Calculated properties

r²SCAN predicts that CrCo<sub>5</sub>Al<sub>4</sub> (space group P4/mmm) has a bulk modulus of 197 GPa.
r²SCAN predicts that Th<sub>4</sub>P<sub>3</sub>S (space group R-3m) has a DOS at the Fermi level of 0.61 per eV per atom.
r2SCAN+rVV10 predicts that Ca(O<sub>2</sub>)<sub>2</sub> (calcium superoxide) (space group P2/m) has a nearest-neighbour spacing d(O–O) of 1.21 Å and a shortest Ca–O bond length of 2.39 Å.
r2SCAN+rVV10 predicts that InTe<sub>5</sub> (space group Cm) has an elastic tensor component C<sub>44</sub> of 2.7 GPa, an elastic tensor component C<sub>55</sub> of 6.1 GPa, an elastic tensor component C<sub>66</sub> of 4.1 GPa, an elastic tensor component C<sub>15</sub> of 1.4 GPa, an elastic tensor component C<sub>25</sub> of 6.7 GPa and an elastic tensor component C<sub>35</sub> of 7.6 GPa.
r²SCAN gives Mg6RhAg3 (space group P21/m) a calculated bandgap energy of 0.00 eV.
r2SCAN+rVV10 shifted to the HSE06 gap gives InAsSe<sub>3</sub> (space group Cmc2<sub>1</sub>) a long-wavelength limit of the optical refractive index n<sub>∞</sub> of 3.56, an ion-clamped dielectric constant of 12.7, a refractive index at 589 nm of 4.95, a static electronic birefringence of 0.317, a birefringence at a wavelength of 589 nm of 1.303 and a lowest photon energy with direct absorption coefficient α<sub>dir</sub> ≥ 1 μm⁻¹ of 1.80 eV.
r2SCAN+rVV10 predicts that PtZr<sub>6</sub>Br<sub>15</sub> (space group Im-3m) has an absorption cross section per particle volume (C<sub>abs</sub>/V) for a small sphere immersed in water, 400 to 700 nm of 9.2 μm²/μm³ and an absorption cross section per particle volume (C<sub>abs</sub>/V) for a small sphere immersed in water, 700 to 1350 nm of 1.7 μm²/μm³.
r²SCAN gives BaTi<sub>4</sub>(PO<sub>4</sub>)<sub>6</sub> (space group R-3) a mean Ba Bader volume of 24.4 Å³, a mean Ti Bader volume of 6.8 Å³, a mean P Bader volume of 2.7 Å³ and a mean O Bader volume of 15.6 Å³.
r²SCAN predicts that FePt<sub>2</sub>Ag (space group P4/mmm) has a calculated SOC-corrected band gap of 0.00 eV.
r²SCAN gives ScHf<sub>3</sub>Ge<sub>4</sub> (space group Pm) a plasma energy of 3.44 eV, an RMS Fermi velocity of 4.40 ×10⁵ m/s, a product of resistivity and mean free path of 19.4 ×10⁻¹⁶ Ω m², a ħω_p,min of 2.66 eV, a ħω_p (max) of 4.40 eV and a ρ × λ (best axis) of 11.9 ×10⁻¹⁶ Ω m².
r²SCAN predicts that Y<sub>2</sub>Zn<sub>7</sub>Al (space group P-4m2) has a real dielectric function ε<sub>1</sub>(633 nm) of -2.6 and an ε<sub>2</sub> at 633 nm of 11.
r²SCAN predicts that Ti<sub>2</sub>VSn (space group Ama2) has a maximum sphere-projected spin moment of 1.81 Bohr magnetons and a stabilization energy of the best altermagnetic state over the best competing magnetic state of -114 meV per magnetic atom.
r2SCAN+rVV10 predicts that AlH<sub>5</sub>C<sub>6</sub>OCl<sub>2</sub> (space group P-1) has a bulk modulus of 12 GPa.
r²SCAN predicts that TiV6Al2 (space group C2/m) has an elastic tensor component C<sub>44</sub> of 67.6 GPa, an elastic tensor component C<sub>55</sub> of 51.8 GPa, an elastic tensor component C<sub>66</sub> of 74.4 GPa, an elastic tensor component C<sub>15</sub> of 6.7 GPa, an elastic tensor component C<sub>25</sub> of -23.2 GPa and an elastic tensor component C<sub>35</sub> of 15.9 GPa.
r²SCAN gives SrCu<sub>4</sub>Al<sub>4</sub> (space group I4/m) an unscreened plasma energy of the conduction electrons of 3.08 eV, a minimum principal-axis bare plasma energy ħω_p,min of 2.64 eV, a lowest plasmon excitation energy of 12.50 eV, a −ε′/ε″ (633 nm) of 0.09, an opaque-surface solar absorptance α<sub>sol</sub> of 39 % and a light transmittance τ<sub>v</sub> of a 10 nm layer of 17 %.
r²SCAN gives ordered W<sub>0.5</sub>Mo<sub>0.5</sub>Be<sub>2</sub> (space group P-3m1) an enthalpy of formation of -0.33 eV atom⁻¹.
r2SCAN+rVV10 predicts that Zn<sub>3</sub>AsAt<sub>3</sub> (space group Pm) has an average electron effective mass of 0.12 m₀.
r²SCAN predicts that monoclinic zirconium oxide (space group P2<sub>1</sub>/c) has an average electron effective mass of 1.80 m₀.
r²SCAN gives KHgAsO4 (space group I-4) an EFG tensor eigenvalue V<sub>zz</sub> for K of 2.69 ×10²¹ V/m², an EFG asymmetry parameter η at the K site of 0.00, a magnitude of e²qQ/h at the K site of 3.92 MHz, a K NQR frequency ν<sub>NQR</sub> (highest line) of 1.96 MHz, an EFG tensor eigenvalue V<sub>zz</sub> for As of 1.60 ×10²¹ V/m² and an EFG asymmetry parameter η at the As site of 0.00.
r²SCAN predicts that Sc<sub>4</sub>BSe<sub>3</sub> (space group Cmmm) has a shortest Sc–B bond length of 2.40 Å and a shortest Sc–Se bond length of 2.69 Å.
r²SCAN gives Ca<sub>2</sub>Ni<sub>3</sub>AgSb<sub>4</sub> (space group P-4m2) an intensity reflection coefficient at 450 nm of 42 %, an intensity reflection coefficient at 550 nm of 29 %, an intensity reflection coefficient at 633 nm of 41 % and an intensity reflection coefficient at 650 nm of 44 %.
r2SCAN+rVV10 shifted to the HSE06 gap predicts that BaSr<sub>2</sub>Bi<sub>2</sub> (space group P-3m1) has an index of refraction at 589 nm for light polarized perpendicular to the c-axis of 4.05 and a real part of the refractive index for E ∥ c at 589 nm of 4.14.
r²SCAN gives Y<sub>2</sub>Ti<sub>4</sub>Al<sub>3</sub>N<sub>3</sub> (space group C2/c) an EFG tensor eigenvalue V<sub>zz</sub> for Y of 3.50 ×10²¹ V/m² and an EFG asymmetry parameter η at the Y site of 0.51.
r²SCAN gives Sc<sub>2</sub>Zn<sub>3</sub>Ga<sub>3</sub> (space group Pmmm) a plasma energy of 5.58 eV, an RMS Fermi velocity of 7.14 ×10⁵ m/s, a product of resistivity and mean free path of 12.2 ×10⁻¹⁶ Ω m², a ħω_p,min of 5.42 eV, a ħω_p (max) of 5.66 eV and a ρ × λ (best axis) of 11.5 ×10⁻¹⁶ Ω m².